First-principles data

Al₄CdMgO₈ (space group F4̄3m) by GGA-PBEsol => electron effective mass m* 0.34 m_e
FeSi-type RuSi by GGA-PBE => G_VRH 100.7 GPa, E_VRH 260.0 GPa, single-crystal elastic constant C11 294.2 GPa, single-crystal elastic constant C12 164.7 GPa, single-crystal elastic constant C44 135.3 GPa
ordered In₀.₅Al₀.₅N (space group R3̄m) by LDA => bulk modulus B0 223 GPa
GeBiSb₃S₇ (space group P3m1) by HSE03 => calculated band-gap energy 0.78 eV